Within r2SCAN+rVV10, trigonal BaMg3P2O12S [P-3, #147] is found to have a cell volume per atom of 11.7 A^3/atom. Within r²SCAN, monoclinic La2O4 [C2/m, #12] is found to have a cell volume per atom of 15.5 A^3/atom. Within r²SCAN, Li3Zn2SbO6 [C2/m] is found to have a cell volume per atom of 9.6 A^3/atom. Within r2SCAN+rVV10, Zr2CuBi3 [P-4m2] is found to have a cell volume per atom of 23.6 A^3/atom.